Within PBEsol on HSE06 geometries, an yttrium vacancy defect in cubic yttrium oxide (charge 0, spin 1/2, on the Y site with 6 O at a mean 2.28 Å, about C2 symmetry, nucleus: Y with 6 O at 2.23 to 2.35 Å, 5.02 Å from the atom with the most spin, mean of 2 alike) (remark: the isotropic part lacks core polarization) is found to have a ⁸⁹Y isotropic hyperfine coupling constant of -1.12 MHz and a ⁸⁹Y dipolar hyperfine coupling constant T (A∥ = A_iso + 2T) of -0.36 MHz.